First-principles data

r2SCAN predicts that diffusion of interstitial Zn in orthorhombic yttrium(III) fluoride (neutral) (remark: this method missed its lab check) has a migration barrier (along [0 1 0]) of 0.47 eV.

r2SCAN gives the (110) surface of Li4NpO5 (I4/m) (terminated by Li over O and Li, from the bulk band edges) an electron affinity of 3.13 eV.

r2SCAN predicts that the (001) surface of IrAu4Zn5 (P4/mmm) (terminated by Zn over Ir) has a work function of 3.48 eV.

r2SCAN predicts that the (110) surface of ZnTiN2 (Pna21) (ending in TiN over N, from the bulk band edges) has an ionization potential of 5.05 eV.

r2SCAN gives a dilute Ni dopant in titanium diantimonide (TiSb2) (I4/mcm) (remark: it replaces Ti) a heat of solution at saturation of 1.77 eV and a change of volume of -0.9 Å³ per solute atom.

DD-RSH-CAM predicts that the point defect V_F in barium magnesium tetrafluoride (BaMgF4) (Cmc21) (4a (0, 0.48, 0.35)) has a transition level above valence band (+1/0) of 10.53 eV, a transition level below conduction band (+1/0) of 2.70 eV, a transition level above valence band (0/-1) of 10.74 eV and a transition level below conduction band (0/-1) of 2.48 eV.

r2SCAN gives the (10-10) surface of MgIrAsO6 (P-31c) (terminated by AsO2 (out of IrAsO4) over IrO2 (out of IrAsO4) and Mg2O4) an outer atoms move out from slab middle (O) of 0.24 Å and an outer atoms move out from slab middle (As) of -0.39 Å.

r2SCAN predicts that the (100) surface of Ca5Zn4 (C2/m) (ending in Ca over Ca and Zn) has a work function of 2.50 eV.

r2SCAN+rVV10 with HSE06 band edges gives the point defect N_S in AgIn2AsS2 (I-4m2) (remark: further charges may be stable) a transition level above valence band (0/-1) of 0.56 eV and a transition level below conduction band (0/-1) of 0.23 eV.

DD-RSH-CAM predicts that the point defect Mg_In in Ba2InO3F (P4/nmm) (remark: further charges may be stable) has a transition level above valence band (0/-1) of 1.60 eV and a transition level below conduction band (0/-1) of 3.50 eV.

r2SCAN with HSE06 band edges gives N on Te's site in LaCuTeS (P21/c) (in the growth that favours it most) a formation energy with Fermi level in mid gap of 3.15 eV.

HSE06 gives the (101) surface of potassium orthogermanate (K4GeO4) (P-1) (terminated by K over K and 2 O, from the bulk band edges) an electron affinity of -1.00 eV.

r2SCAN with HSE06 band edges gives the point defect Li_Zn in zinc aluminate spinel (defect formation energy minimized over growth conditions) (remark: further charges may be stable) a formation energy with Fermi level at valence band top (charge 0) of 1.83 eV and a formation energy with Fermi level at valence band top (charge -1) of 3.04 eV.

r2SCAN with HSE06 band edges gives the point defect As_Si in H-type lanthanum pyrosilicate (lattice site 2i, frac. coords [0.16, 0.81, 0.09]) a transition level above valence band (+1/-1) of 3.71 eV, a transition level below conduction band (+1/-1) of 3.13 eV, a transition level above valence band (-1/-3) of 5.17 eV and a transition level below conduction band (-1/-3) of 1.67 eV.

HSE06 predicts that the (001) surface of CuMg2InSe4 (Cm) (terminated by Mg over Se, from the bulk band edges) has an ionization potential of 4.95 eV.

HSE06 gives DySI (Pmmn) (remark: 4f levels left out) a theoretical layer band gap of 3.70 eV.

r2SCAN predicts that the (110) surface of Ca5Au3 (I4/mcm) (terminated by a half-occupied layer of Au over Ca4Au2) has a work function of 3.17 eV.

r2SCAN predicts that a S_N-Cd_Ga pair in wurtzite gallium mononitride (P63mc) has a transition level above valence band (+1/0) of -0.11 eV.

HSE06 predicts that a random mixed crystal of SrSixGe1−xO3 (x = 0.25) (C2/c) has a theoretical band gap with spin-orbit coupling of 5.40 eV, a theoretical least direct gap of 5.54 eV and a theoretical gap bowing of 0.93 eV.

r2SCAN+rVV10 with HSE06 band edges predicts that the point defect Ge_Sb in Ca5Al2Sb6 (Pbam) (4h position, fractional coordinates 0.02, 0.4, 0.5, optimal growth conditions for forming this defect) (remark: further charges may be stable) has a formation energy with Fermi level at valence band top (charge +1) of 0.53 eV, a formation energy with Fermi level at valence band top (charge 0) of 0.42 eV and a formation energy with Fermi level at valence band top (charge -1) of 0.66 eV.

r2SCAN+rVV10 with HSE06 band edges predicts that the point defect As_In in In4As3P (P-43m) has a zero phonon line (electron capture at charge +2) of 0.37 eV, a relaxation energy (electron capture at charge +2) of 0.20 eV, a mean phonon energy (electron capture at charge +2) of 26 meV, a lower bound on the Huang Rhys factor (electron capture at charge +2) of 7.8 and a classical barrier to nonradiative capture (electron capture at charge +2) of 0.04 eV.

r2SCAN gives the (31-1) surface of Ca6Al2O (C2/m) (terminated by Ca over Ca and Ca) a surface energy of 0.60 J/m².

r2SCAN+rVV10 predicts that the (100) surface of In2TeSe4 (I4/m) (terminated by Se over Se and In2Te) has an outer atoms move out from slab middle (Se) of -0.11 Å.

r2SCAN with HSE06 band edges gives the point defect Al_Y in YAl3N4 (Cm) (remark: Its formation energy is below zero at every Fermi level, so either the crystal takes up this defect in bulk, or a competing phase that would limit it isn't listed) an emission width at 300 K (electron capture at charge +1) of 0.58 eV.

r2SCAN predicts that the (010) surface of marcasite-type RuP2 (Pnnm) (ending in P over Ru) has a filled surface states above valence top of 0.38 eV and a tensile surface stress averaged over directions of 1.2 N/m.

r2SCAN predicts that the (001) surface of LaMg2AuGa (I4mm) (terminated by La over Ga) has a work function of 2.59 eV.

r2SCAN predicts that the (21-34) surface of Sc6VO12 (R-3) (ending in ScO3 over Sc4VO6) has a work function of 5.96 eV.

HSE06 gives a Sn_Si-Sn_Si pair in c-elemental silicon a binding energy (positive if they attract) (Fermi level at the valence band's top) of -0.09 eV, a binding energy (positive if they attract) (Fermi level at mid-gap) of -0.09 eV, a binding energy (positive if they attract) (Fermi level at the conduction band's bottom) of -0.09 eV and a binding energy (positive if they attract) (between neutral defects) of -0.09 eV.

r2SCAN predicts that a random alloy of Co0.5Rh1.5MnSn (Fm-3m) has a mean nearest neighbour distances (Co–Mn) of 2.64 Å, a mean nearest neighbour distances (Co–Sn) of 2.65 Å, a mean nearest neighbour distances (Rh–Mn) of 2.70 Å and a mean nearest neighbour distances (Rh–Sn) of 2.69 Å.

r2SCAN predicts that the (100) surface of TaMnP (Pnma) (ending in Ta over Ta and, on the other side, ending in Mn over P) has a mean surface energy of 2.32 J/m² and a mean tensile surface stress averaged over directions of 1.4 N/m.

r2SCAN with HSE06 band edges predicts that the point defect V_P in Mg2Si2AsP3 (C2) (on the 4c site with fractional coordinates (0.25, 0.26, 0.71)) (remark: further charges may be stable) has a unpaired electrons (charge +3) of 0.00, a unpaired electrons (charge +1) of 0.00, a unpaired electrons (charge 0) of 1 and a unpaired electrons (charge -1) of 0.00.

r2SCAN gives the (001) surface of Cu2PSe4 (I-42m) (terminated by a half-occupied layer of P over 2 Se) a work function of 5.41 eV.